Computed values

otherwise H-covered Si(001)-2×1, reaction SiH3* → SiH* + H2(g) (elimination from an adsorbed fragment; the group's H leaves with one of its own H atoms) at the two atoms of one dimer (Si-SiH3 and Si-H), 2.36 nm² cell by transition-state theory on ωB97M-V//r2SCAN+rVV10 (remark: not checked against measurements) => log10 of the rate coefficient for crossing the barrier, in s⁻¹, at 400 °C -2.1, log10 of the rate coefficient for crossing the barrier, in s⁻¹, at 600 °C 1.4, log10 of the rate coefficient for crossing the barrier, in s⁻¹, at 800 °C 3.7, log10 of the rate coefficient for crossing the barrier, in s⁻¹, at 1000 °C 5.2
amorphous SiO<sub>2</sub> slab with an areal density of 4.1 OH per nm², etch step (*O)2Si(OH)2 + H2O(g) + H2O(g) → (*O)Si(OH)3 + *OH + H2O(g) (H2O breaking the Si-O back bond, with a second H2O as the proton's relay), initial d(Si–O) = 1.60, 1.63, 1.64, 1.64 Å at one Si site, 1.45 nm² supercell by transition-state theory on RPBE//r2SCAN+rVV10 (remark: r2SCAN+rVV10 missed its lab check on barriers; a higher saddle may lie on the way; one patch of a glass that a learned potential made; one site of one small amorphous model; the surface is metastable, as it has a lower form) => log10 of the rate constant (s⁻¹) from the adsorbed state at 25 °C -16.2, log10 of the rate constant (s⁻¹) from the adsorbed state at 250 °C -5.1, log10 of the rate constant (s⁻¹) from the adsorbed state at 600 °C 0.7
otherwise H-saturated Si(110), reaction CH3* + H* → CH4(g) (recombinative desorption) at two bonded surface atoms (Si-CH3 and Ge-H), surface cell area 1.25 nm² by transition-state theory on RPBE//r2SCAN+rVV10 (remark: r2SCAN+rVV10 missed its lab check on barriers; a higher saddle may lie on the way) => log10 of the rate coefficient for crossing the barrier, in s⁻¹, at 400 °C -4.7, log10 of the rate coefficient for crossing the barrier, in s⁻¹, at 600 °C -0.6, log10 of the rate coefficient for crossing the barrier, in s⁻¹, at 800 °C 2.1, log10 of the rate coefficient for crossing the barrier, in s⁻¹, at 1000 °C 3.8
(010)-oriented β-Ga<sub>2</sub>O<sub>3</sub> with a hydroxylated surface, 5.8 terminal and 5.8 bridge-bonded OH per nm², reaction O-GaMe2* → O-Ga(CH2)* + CH4 (hydrogen transfer between ligands; following O-H* + GaMe3 → O-GaMe2* + CH4; the grafted Ga is bonded to one O and one OH of the surface), surface cell area 1.37 nm² by transition-state theory on RPBE//r2SCAN+rVV10 (remark: not checked against measurements; a lower path may exist; other bonds change too) => log10 of the rate coefficient for crossing the barrier, in s⁻¹, at 100 °C -19.4, log10 of the rate coefficient for crossing the barrier, in s⁻¹, at 200 °C -12.6, log10 of the rate coefficient for crossing the barrier, in s⁻¹, at 300 °C -8.1, log10 of the rate coefficient for crossing the barrier, in s⁻¹, at 400 °C -4.9